First-principles data

According to PBEsol ΔSCF on r2SCAN+rVV10 geometries, an O atom (in C7H5CoO2; bonded to C, and to Hf of the surface) of reacted CoCp(CO)2 (turned into C7H7CoNO2 (with NH2 from the slab, on Hf)) on aminated m-HfO2(001) (3.8 μ-NH2 nm⁻², 3.8 μ-OH nm⁻²) (adsorbed at an areal density of 0.95/nm²) (remark: its lab check passed, but had no case like this; the surface is metastable, as it has a lower form; other products may be lower) has a binding energy Eb of the oxygen 1s level with respect to the vacuum level of the surface without adsorbates (calibrated to one measured line) of 537.11 eV and a binding energy offset of the oxygen 1s photoemission peak from the substrate's own peak of 2.30 eV. According to r2SCAN+rVV10, the reaction O-H* + GeCl4 + NH3 → O-GeCl3* + NH3·HCl (first ligand exchange) on hydroxylated α-cristobalite SiO2(101) (single silanols, 4.9 OH/nm²) (1.63 nm² supercell) has a highest occupied level of the slab relative to the vacuum level before the reaction of -8.31 eV and a slab ε_LUMO referenced to the vacuum level (before reaction) of -1.60 eV. According to HSE06 on r2SCAN+rVV10 geometries, a bilayer of GaSe-type Ga2SeTe (Se-Ga-Ga-Te from the bottom) on SnSe2 in AbC AccA stacking (atomic planes listed from the bottom, A/B/C for anions, layers strained to share one in-plane unit cell) (remark: not checked against measurements) has a computed band gap of 0.62 eV. At the DFT (r2SCAN) level, a magnesium–magnesium defect pair (MgSi–MgSi) in 4H-SiC [P6_3mc] (lowest-energy configuration for each charge state) (remark: the spin is unsure; not checked against measurements) shows a P_min (q = +1, EF at VBM), lowest principal value of the elastic dipole tensor Pij (P > 0 for expansion) of 18.8 eV, an intermediate principal value of the force dipole tensor (elastic dipole, positive for dilation of the crystal) in the +1 charge state, EF at the valence band top of 21.5 eV and a P_max(q = +1, EF = E_VBM), largest eigenvalue of the elastic dipole tensor (positive = expansion) of 23.0 eV.